| Formula | Case | Method | Remark | Binding energy (positive if bound) relative to interstitial H 6.8 Å into the 4H-SiC (Fermi level at mid-gap of 4H-SiC) [eV] | Binding energy (positive if bound) relative to interstitial H 6.8 Å into the 4H-SiC (Fermi level at the CBM of 4H-SiC) [eV] |
|---|---|---|---|---|---|
| S substituting for C, plus added H, near the SiO2/4H-SiC(11-20) interface | 2.2 Å deep in the 4H-SiC, measured from interface 1 | HSE06 | one site in one model; not checked against measurements | 2.61 | 0.48 |